Within RPBE, Cl$_{2}$ on the bare cobalt (0001) surface (coverage 1.19 per nm², reacted: split into 2 × Cl (on Co), 1 Cl-Cl bond opened) is found to have a shortest adsorbate–surface Cl–Co distance of 2.36 Å.